DFT results

adsorbed MoOI on the Mo–Si-terminated t-MoSi2(110) surface (t = tetragonal); optB88-vdW//rev-vdW-DF2 (remark: the same calculation in rev-vdW-DF2 missed its lab check on binding energies); free energy of adsorption with harmonic vibrational contributions at 200 °C and 10 Pa: -4.06 eV; free energy of adsorption with harmonic vibrational contributions at 300 °C and 10 Pa: -3.75 eV; free energy of adsorption with harmonic vibrational contributions at 400 °C and 10 Pa: -3.46 eV
O3(ads) on Ru(10-15); optB88-vdW//rev-vdW-DF2 (remark: the same calculation in rev-vdW-DF2 missed its lab check on binding energies; some starts fell apart, so it may be short-lived); free energy of adsorption with harmonic vibrational contributions at 200 °C and 10 Pa: -2.91 eV; free energy of adsorption with harmonic vibrational contributions at 300 °C and 10 Pa: -2.68 eV; free energy of adsorption with harmonic vibrational contributions at 400 °C and 10 Pa: -2.45 eV
SiH4(ads) on Mo(110); optB88-vdW//rev-vdW-DF2 (remark: the same calculation in rev-vdW-DF2 missed its lab check on binding energies; some starts fell apart, so it may be short-lived); free energy of adsorption with harmonic vibrational contributions at 200 °C and 10 Pa: -1.17 eV; free energy of adsorption with harmonic vibrational contributions at 300 °C and 10 Pa: -0.93 eV; free energy of adsorption with harmonic vibrational contributions at 400 °C and 10 Pa: -0.70 eV